Calculated properties

| crystal | space group | case | functional | remark | γ_surf [J/m2] | expt. |
|---|---|---|---|---|---|---|
| ZrTiSi4 | Amm2 | (010) surface, 5.4 Å film | GGA-PBEsol | - | 2.24 | - |
| WRuO₄(100) slab | Cmmm, #65 | 6.8 Å thin film | GGA-PBE | - | 1.08 | - |
| zinc-blende AlN(110) slab | - | 13.9 Å thin film | GGA-PBE | doubtful: it includes the strain energy of another functional's geometry | 2.30 | - |
| Cd2ZnS2Se | Imm2 | (100) surface, 6.1 Å film | WC | doubtful: it includes the strain energy of another functional's geometry | 0.50 | - |
| Ga₄AlAs₅(100) slab | I4̄, #82 | 9.1 Å thin film | GGA-PBEsol | doubtful: it includes the strain energy of another functional's geometry | 0.98 | - |
| FeB-type HfSi | Pnma | (001) surface, 7.8 Å film | r2SCAN meta-GGA | doubtful: it includes the strain energy of another functional's geometry | 2.50 | - |
| CuPt-ordered InGaAs₂(112̄0) slab | R3m, #160 | 8.3 Å thin film | PET-OMat-S (machine-learned potential) | - | 0.45 | - |
| TiNbO₄(100) slab | Cmmm, #65 | 13.2 Å thin film | MACE-MPA-0 (machine-learned potential) | - | 0.52 | - |
| BeCdSSe(112̄0) slab | R3m, #160 | 3.9 Å thin film | GGA-PBE | doubtful: it includes the strain energy of another functional's geometry | 0.21 | - |
| GaVC2 | R3m | (11-20) surface, 8.2 Å film | DFT-LDA | doubtful: it includes the strain energy of another functional's geometry | 2.18 | - |
| Zn₃SSe₂(101̄0) slab | P6₃mc, #186 | 6.9 Å thin film | RPBE+U | doubtful: it includes the strain energy of another functional's geometry | 0.21 | - |
| tetragonal LaOCl | P4/nmm | (100) surface, 4.1 Å film | WC | doubtful: it includes the strain energy of another functional's geometry | 0.56 | - |
| CoNiSnSi(110) slab | P4mm, #99 | 4.5 Å thin film | DFT-LDA | - | 1.10 | - |
| Co₂AlSi₂(112̄0) slab | P3̄m1, #164 | 7.8 Å thin film | GGA-PBEsol | - | 1.90 | - |
| GaAlP₂(112̄0) slab | R3m, #160 | 11.7 Å thin film | PBE+D3(BJ) | doubtful: it includes the strain energy of another functional's geometry | 1.09 | - |
| brookite TiO2 | Pbca | (010) surface, 4.6 Å film | Buckingham (force field) | - | 2.11 | TiO2 (brookite, Pbca): mean surface energy = 1 J/m² (calorimetry) |
| AlPO₄(001) slab | P2₁, #4 | 4.5 Å thin film | revPBE+D3(BJ) | doubtful: it includes the strain energy of another functional's geometry | 0.56 | - |
| NaBaP | P-62m | (10-10) surface, 13.6 Å film | MACE-MPA-0+D3(BJ) (machine-learned potential) | - | 0.80 | - |
| stishovite (SiO₂) | P4₂/mnm, #136 | (110) surface, 5.9 Å thin film | GGA-PBE | doubtful: it includes the strain energy of another functional's geometry | 0.98 | SiO2 (amorphous): mean surface energy = 0.26 J/m² (296 K, total surface energy, anhydrous, heat of solution) |
| Al₄C₂Si(112̄0) slab | R3̄m, #166 | 8.9 Å thin film | GGA-PBE | - | 1.11 | - |
| Ni₃Sn₃Bi(010) slab | Cm, #8 | 8.2 Å thin film | GGA-PBEsol | - | 1.08 | - |
| Fe₂Ni₃(100) slab | C2/m, #12 | 7.1 Å thin film | r2SCAN meta-GGA | doubtful: it includes the strain energy of another functional's geometry | 2.50 | - |
| HgZnTe2 | R3m | (11-20) surface, 6.7 Å film | GGA-PBEsol | - | 0.24 | - |
| TaRuCoAl(110) slab | P4mm, #99 | 6.6 Å thin film | GGA-PBE | - | 1.97 | - |
| Ti₂NbN₃(001) slab | Immm, #71 | 4.5 Å thin film | GGA-PBE | doubtful: it includes the strain energy of another functional's geometry | 2.62 | - |
| PbMgSSe | R3m | (11-20) surface, 4.0 Å film | MACE-MPA-0 (machine-learned potential) | - | 0.18 | - |
| WMo5 | P2/m | (100) surface, 10.9 Å film | GGA-PBEsol | - | 3.33 | - |
| Ga₂NP(112̄0) slab | P3m1, #156 | 7.0 Å thin film | PW91 | doubtful: it includes the strain energy of another functional's geometry | 0.34 | - |
| Sc4InN5 | C2/m | (100) surface, 4.6 Å film | MACE-MPA-0 (machine-learned potential) | - | 2.67 | - |
| Ni₂AsBi(112̄0) slab | P6̄m2, #187 | 5.7 Å thin film | r2SCAN meta-GGA | - | 0.91 | - |
| blue gold (AuIn₂) | - | (111) surface, 3.8 Å thin film | GGA-PBEsol | - | 0.62 | - |
| Li₂AgCd(100) slab | F4̄3m, #216 | 6.9 Å thin film | PET-OMAD-S (machine-learned potential) | - | 0.74 | - |